First-principles data

formula & symmetry & system & method & total spin population on the O atoms [electrons] & total spin population on the P atoms [electrons] & total spin population on the Si atoms [electrons] \\
\hline
alpha-quartz SiO2 & P3221 & P on Si's site next to a vacancy of O, charge 0, spin 1/2, about C1 symmetry & HSE06 hybrid DFT & 0.28 & 0.28 & 0.43 \\